Crystal, Space group, Method, Ordinary-ray index of refraction at a wavelength of 589 nm, Refractive index at 589 nm for light polarized along c
Sr3Ir2O9, R-3c, r2SCAN shifted to the HSE06 gap, 2.91, 3.28